First-principles data

| Crystal | Space group | System | Method | Remark | Electron affinity χ [eV] |
|---|---|---|---|---|---|
| MgGaO(BO3) | Pnma | (210) surface, ending in 4 O over B, from the bulk band edges | r²SCAN | - | 2.5 |
| ordered Mg0.75Zn0.25O(001) | Pmmm, no. 47 | top layer a half-occupied layer of ZnO, then MgO, from the bulk band edges | r²SCAN | - | 1.9 |
| CoF6MgSr(10-12) | P-31c, no. 163 | top layer 2 F, then 2 F and MgCo, from the bulk band edges | r²SCAN+U | - | 2.6 |
| KO3V(120) | Pbcm, no. 57 | top layer O, then O and O, from the bulk band edges | HSE | - | 3.9 |
| Er(OH)2Cl | P21/m | (10-1) surface, ending in Cl (out of OCl) over Er, O (out of OCl) and H, from the bulk band edges | HSE | 4f levels left out | 3.3 |
| BiGaPt2Ti2(112) | I-42d, no. 122 | top layer Ti, then Ti and Pt, from the bulk band edges | r²SCAN | - | 3.0 |
| ordered MgTe0.5S0.5(101) | I-42d, no. 122 | top layer a half-occupied layer of Te, then Mg, from the bulk band edges | r²SCAN+rVV10 | - | 3.3 |
| Ga2GeN4Zn(110) | I-42m, no. 121 | top layer N, then 2 Ga, from the bulk band edges | HSE | - | 3.7 |
| ordered Mg0.75Zn0.25Te(210) | P-43m, no. 215 | top layer Te, then MgZn, from the bulk band edges | HSE | - | 3.4 |
| lanarkite-type MoO5Pb2(11-1) | - | top layer Pb, then O, from the bulk band edges | r²SCAN | - | 2.5 |
| AsS6Sb3(010) | Pmc21, no. 26 | top layer S, then Sb, S, S and Sb, from the bulk band edges | HSE | - | 4.7 |
| cubic F3NiRb(110) | - | top layer a half-occupied layer of F, then RbNiF, from the bulk band edges | HSE | - | 2.8 |
| Mg3SSe2(010) | Cc, no. 9 | top layer Mg2SeS, then Mg2SeS, from the bulk band edges | HSE | - | 3.1 |
| K4P2S6·4H2O(001) | P21/c, no. 14 | top layer 2 H, then SO and S, from the bulk band edges | r²SCAN | - | 1.8 |
| elpasolite BiCs2F6Na(110) | - | top layer a half-occupied layer of F, then Cs2NaBiF2, from the bulk band edges | r²SCAN | - | 1.3 |
| RuAl2 | Fddd | (111) surface, ending in Al over Al and Ru, from the bulk band edges | HSE | - | 3.3 |
| CuGeS7Y3(10-10) | P63, no. 173 | top layer S, then S and Y, from the bulk band edges | r²SCAN | - | 3.7 |
| Bi4SiTe7 | P-3m1 | (0001) surface, ending in Te over Bi and Te, from the bulk band edges | r²SCAN+rVV10 | - | 4.3 |
| Mg2O4Sn(100) | P4122, no. 91 | top layer Mg (out of Mg2O2), then 2 O, from the bulk band edges | HSE | - | 2.2 |
| KF·2H2O(100) | Pmc21, no. 26 | top layer 0.5 F (out of FH2O), then H, from the bulk band edges | r²SCAN+rVV10 | - | 1.4 |
| ordered Hg0.25Cd0.75Se(110) | P-43m, no. 215 | top layer Cd2Se2, then HgCdSe2, from the bulk band edges | r²SCAN+rVV10 | - | 5.2 |
| Cd2OS(30-1) | Cm, no. 8 | top layer OS (out of CdO2S2), then 2 Cd, from the bulk band edges | r²SCAN | - | 5.5 |
| PdHfF6 | R-3 | (01-12) surface, ending in F over 2 F, from the bulk band edges | r²SCAN | - | 5.9 |
| BiCa2O6V(110) | Cmc21, no. 36 | top layer O, then CaO, from the bulk band edges | HSE | - | 1.7 |
| CuKNd2S4(001) | Cmcm, no. 63 | top layer KCuS, then S, from the bulk band edges | r²SCAN | 4f levels left out | 3.6 |
| HfO4V(110) | I41md, no. 109 | top layer O, then O and HfV, from the bulk band edges | r²SCAN+U | - | 5.2 |
| AsO5P(001) | P212121, no. 19 | top layer 2 O, then As, from the bulk band edges | HSE | - | 6.7 |
| AlBCu2Se4(101) | I-4, no. 82 | top layer Se, then B, Se and Al, from the bulk band edges | r²SCAN | - | 3.5 |
| AgGaSSe(010) | Cc, no. 9 | top layer AgSe, then Ga, from the bulk band edges | HSE | - | 4.4 |
| Na2O4Pd3(001) | Immm, no. 71 | top layer Na, then 2 O, from the bulk band edges | r²SCAN | The ionisation energy lies outside the usual range, so it may be wrong | 1.1 |
| CsMgCl3·6H2O | C2/c | (001) surface, ending in half a plane of CsCl2 over H, from the bulk band edges | HSE | - | 1.4 |
| Al2O9V4(100) | C2/c, no. 15 | top layer Al2O3, then O, from the bulk band edges | HSE | - | 4.5 |